Crystal	Symmetry	Theory	Remark	Formation energy [eV per atom]
Hg2PtCu3	P-3m1	r2SCAN+SOC	-	0.02
tetragonal CuRh2Pt	I4/mmm	HSE06	doubtful: it includes the strain energy of another functional's geometry	-0.02
cubic Ba2Sb	Fm-3m	PBEsol	-	-0.88
tetragonal SrLa	P4/nmm	LDA	-	0.07
BiAlS3	P21/m	r2SCAN-L	doubtful: it includes the strain energy of another functional's geometry	-0.81
cubic NiCu3	Pm-3m	PBEsol	-	0.02
tetragonal RbCsZnO2	I4mm	PBEsol	-	-1.29
tetragonal Al3BN2P2	P-4m2	r2SCAN	-	-0.91
Ta2W3Ni	R-3m	r2SCAN	-	0.07
MgTeO4	I-4	SevenNet-0 (machine-learned potential)	-	-1.48
monoclinic K3AgZn2Se4	Cm	LDA	-	-0.80
trigonal ordered AlAs0.75Sb0.25	P3m1	PBEsol+D3(BJ)	-	-0.24
CaGaSiN	P4/nmm	HSE06	-	-0.49
rhombohedral VSn	R-3m	vdW-DF3-opt2	-	0.32
rhombohedral ScRhZnCd3	R3m	HSE06	-	-0.22
Mg3CdO4	P-6m2	AM05	-	-2.28
orthorhombic Y2Mn2FeCoGe4	C222	PBEsol	-	-0.57
tetragonal Cd2ScGe	P4/mmm	PET-OMat-S (machine-learned potential)	-	-0.33
tetragonal BaAuGa2Al	I-4m2	optPBE-vdW	-	-0.51
orthorhombic Hf2MoCN2	Imm2	SevenNet-l3i5 (machine-learned potential)	-	-1.09
monoclinic CdAlSiN3	P21	WC	doubtful: it includes the strain energy of another functional's geometry	-0.95
rhombohedral LaAuO3	R-3c	PBEsol	-	-1.67
MgTiRhGa	F-43m	LAK	-	-0.57
tetragonal Hf3ScTi4As4	I4mm	r2SCAN+SOC	-	-1.04
tetragonal CaCuAgSi2	I-4m2	HSE06	doubtful: it includes the strain energy of another functional's geometry	-0.29
rhombohedral ordered In0.6Al0.4As0.4Sb0.6	R3m	HSE06	-	-0.27
hexagonal TiSn	P63/mmc	RPA@r2SCAN	-	-0.15
monoclinic Zn2Pd3PtSi4	C2	PBEsol	-	-0.45
rhombohedral NaAlSbH	R3m	PET-MAD-S 1.6 (machine-learned potential)	-	-0.32
monoclinic SrCdIn	C2/m	AM05	doubtful: it includes the strain energy of another functional's geometry	-0.41
tetragonal Ti4WRu3	I4/mmm	WC	doubtful: it includes the strain energy of another functional's geometry	-0.55
orthorhombic NbCuNi6	Cmmm	SevenNet-l3i5 (machine-learned potential)	-	-0.15